{"compound": "hexagonal AlBNSb", "space_group": "P-6m2", "method": "PBE+D3(BJ)", "formation energy from the elements [eV atom⁻¹]": 0.3}
{"compound": "orthorhombic Mg2HgSe2S", "space_group": "Cmc2_1", "method": "optB88-vdW", "remark": "doubtful: it includes the strain energy of another functional's geometry", "formation energy from the elements [eV atom⁻¹]": -1.0}